DFT results

Q: What does DFT-LDA give for LaLuNi2O6 (#44) (ferromagnetic order)?
A: The average DOS within approximately ±0.2 eV of the Fermi level is 0.400 states/eV per atom and the maximum atom-resolved spin moment is 0.000 μB.